Relaxed structures from a DFT study of Ru(PF3)4 adsorbed on Ru(0001) precovered with 3.8 N per nm²

They can include metastable forms and reference structures, such as a clean host or a free molecule. Learned potentials proposed many of the starting structures, and made any amorphous part.

A slab (F12N6P4Ru101), relaxed in rev-vdW-DF2 with the first 50 atoms held:
123
Lattice="13.5531 0 0 -6.7765 11.7373 0 0 0 25" pbc="T T F"
Ru 0 1.565 6
Ru 2.711 1.565 6
Ru 5.421 1.565 6
Ru 8.132 1.565 6
Ru 10.842 1.565 6
Ru -1.355 3.912 6
Ru 1.355 3.912 6
Ru 4.066 3.912 6
Ru 6.777 3.912 6
Ru 9.487 3.912 6
Ru -2.711 6.26 6
Ru 0 6.26 6
Ru 2.711 6.26 6
Ru 5.421 6.26 6
Ru 8.132 6.26 6
Ru -4.066 8.607 6
Ru -1.355 8.607 6
Ru 1.355 8.607 6
Ru 4.066 8.607 6
Ru 6.776 8.607 6
Ru -5.421 10.955 6
Ru -2.711 10.955 6
Ru 0 10.955 6
Ru 2.711 10.955 6
Ru 5.421 10.955 6
Ru 1.355 0.782 8.138
Ru 4.066 0.782 8.138
Ru 6.777 0.782 8.138
Ru 9.487 0.782 8.138
Ru 12.198 0.782 8.138
Ru 0 3.13 8.138
Ru 2.711 3.13 8.138
Ru 5.421 3.13 8.138
Ru 8.132 3.13 8.138
Ru 10.843 3.13 8.138
Ru -1.355 5.477 8.138
Ru 1.355 5.477 8.138
Ru 4.066 5.477 8.138
Ru 6.777 5.477 8.138
Ru 9.487 5.477 8.138
Ru -2.711 7.825 8.138
Ru 0 7.825 8.138
Ru 2.711 7.825 8.138
Ru 5.421 7.825 8.138
Ru 8.132 7.825 8.138
Ru -4.066 10.172 8.138
Ru -1.355 10.172 8.138
Ru 1.355 10.172 8.138
Ru 4.066 10.172 8.138
Ru 6.777 10.172 8.138
Ru 5.407 1.549 10.25
Ru 9.483 3.914 10.245
Ru 0.001 6.246 10.245
Ru 5.422 6.254 10.235
Ru 2.713 10.959 10.236
Ru 2.713 1.548 10.284
Ru 0.012 1.566 10.257
Ru 8.146 1.579 10.29
Ru 10.841 1.558 10.304
Ru -1.357 3.928 10.332
Ru 1.35 3.912 10.292
Ru 4.055 3.927 10.258
Ru 6.795 3.915 10.292
Ru 8.139 6.248 10.329
Ru -2.713 6.261 10.282
Ru 2.708 6.25 10.306
Ru -4.061 8.608 10.261
Ru -1.359 8.608 10.285
Ru 1.367 8.613 10.296
Ru 4.076 8.616 10.306
Ru 6.779 8.602 10.28
Ru -0.001 10.927 10.267
Ru 5.422 10.949 10.299
Ru -5.418 10.969 10.268
Ru -2.708 10.954 10.265
Ru 6.749 0.793 12.308
Ru 5.415 3.086 12.299
Ru 2.758 3.156 12.345
Ru 2.715 7.824 12.331
Ru 8.137 7.862 12.325
Ru 6.762 10.108 12.333
Ru 1.434 0.758 12.396
Ru 4.1 0.798 12.368
Ru 9.49 0.79 12.405
Ru 12.189 0.773 12.393
Ru 10.844 3.085 12.408
Ru 0 3.167 12.407
Ru 1.446 5.427 12.408
Ru 4.014 5.442 12.394
Ru 6.792 5.464 12.409
Ru -2.726 7.923 12.397
Ru 0.042 7.91 12.394
Ru 5.434 7.909 12.398
Ru 1.29 10.141 12.392
Ru 4.156 10.135 12.407
Ru -1.345 10.16 12.362
Ru 7.995 3.038 12.479
Ru -1.32 5.495 12.487
Ru 9.441 5.472 12.477
Ru -4.085 10.181 12.479
N 0.047 1.551 13.431
N 5.401 6.286 13.425
N 2.722 10.909 13.42
N 9.451 3.794 13.473
N 0.158 6.332 13.471
N -2.756 6.396 13.485
Ru 6.079 1.949 14.55
P -4.377 10.219 14.666
F 2.876 2.83 14.987
F -1.162 10.419 15.107
F -5.853 10.181 15.251
F -3.87 11.441 15.537
P 6.282 0.04 15.635
P 4.369 2.887 15.576
F -3.78 9.068 15.563
F 7.732 4.477 15.85
P 7.474 2.928 15.936
F 4.381 4.435 15.891
F 0.931 11.176 15.944
F 8.959 2.426 16.047
F 3.987 2.391 17.022
F -1.07 11.682 17.101
F 7.126 2.869 17.476
